DFT results

## trigonal Cu₃RbTeSe (P3m1)
DFT-r2SCAN results
cell volume per atom: 29.4 Å^3/atom

## CaSrAgGa (F-43m)
MS2 results
cell volume per atom: 27.1 Å^3/atom